Crystal; Case; Functional; Remark; Result
hydroxylated monoclinic HfO2 (001) slab, 7.6 bridging OH per nm²; etch step HF(g) → F (on 1 Hf) + H (on 1 O) (HF splitting its H-F bond, starting over Hf and O), lateral cell area of 1.06 nm²; r2SCAN+rVV10; "not checked against measurements; no saddle was found"; E_TS − E_IS 0.00 eV
Si3N4 (silicon nitride); PKA on the Si sublattice, β-Si3N4 structure, bonded to 4 N, 182-atom cell at 0 K, kicked along [0.18 -0.36 0.18 -1], 49° from pointing at a bonded neighbour, on a line that passes 0.8 Å from the Si atom 4.1 Å ahead, one trajectory after a recoil of 67.5 eV; r2SCAN molecular dynamics; -; "E_pot(t = 36.44 fs) − E_pot(perfect crystal) 42.83 eV; E_pot(t = 55.31 fs) − E_pot(perfect crystal) 46.25 eV; E_pot(t = 82.74 fs) − E_pot(perfect crystal) 40.84 eV; E_pot(t = 122.69 fs) − E_pot(perfect crystal) 37.01 eV; E_pot(t = 184.51 fs) − E_pot(perfect crystal) 32.97 eV; E_pot(t = 277.1 fs) − E_pot(perfect crystal) 24.37 eV"
(0001) surface of ruthenium with every fcc hollow occupied by one hydrogen atom; "C atom (in C3H7O; bonded to 3 H and C; one of 2 alike) of reacted acetone (turned into C3H7O (with H from the slab, on Ru)), adsorbate coverage of 0.99 per nm²"; PBEsol ΔSCF on r2SCAN+rVV10 geometries; "not checked against measurements; other products may be lower; the hole is probably overscreened in this small cell"; core-level C 1s binding-energy shift (relative to C bonded to 3 H and C in gaseous acetone, after adding the adsorbate-free surface's work function) -1.38 eV
substitutional B on one Sc site 2.6 Å below the Sc-terminated ScSi(010) surface; axes c < a < b, B relaxes off the site; BEEF-vdW on rescaled rev-vdW-DF2 geometries; "the same calculation in rev-vdW-DF2 missed its lab check on pure metals; metastable, as a structure with a displaced host atom lies over 1 eV lower"; formation energy of substitutional B at the Sc site relative to BH3(g) − 3/2 H2(g) and Sc(s) 3.33 eV
ZrO2 (Pca2₁) doped with Ce at 3.12% of the cation sublattice; mechanically free, single SQS configuration Zr31CeO64, uniform polarization flip, spacer layers turn polar and polar layers turn into spacers; PBEsol; not checked against measurements; "polarisation switching barrier 35.7 meV per formula unit; total energy change on polarization reversal with the dopant configuration frozen -0.1 meV per formula unit; ½ΔP on switching, c-axis component 53.0 μC cm⁻²"
YF3 (010); reaction Y(C2H5)2* + F* → Y vacancy + YF(C2H5)2(g) at a top Y atom (originally bonded to 8 F), lateral cell area of 1.66 nm²; ωB97M-V//r2SCAN+rVV10; not checked against measurements; E_des(etch product) 6.22 eV
Al2SiO5-on-GaN heterostructure with (0001) substrate orientation; mean line of the regular Al atoms inside the amorphous Al2SiO5 in a stack; r2SCAN ΔSCF on HSE06 geometries; one small model of the interface; Al 2p binding energy relative to the GaN VBM, calibrated to one measured peak 73.78 eV
amorphous 4:2:3 indium-gallium-zinc oxide; "Zn atom (bonded to 5 O; to 4 O without the defect; 3.58 Å from the defect) at an O vacancy holding one H (charge +1; as H on metal; the missing O was bonded to 2 In and 1 Ga; nearest metals Ga at 1.6 Å, In at 2.1 Å, In at 2.9 Å, In at 3.1 Å and Ga at 3.2 Å)"; r2SCAN; "such values missed their lab check; a learned potential made the glass"; "⁶⁷Zn NQCC (C_Q) -16.8 MHz; asymmetry η_Q of the quadrupole coupling tensor 0.43"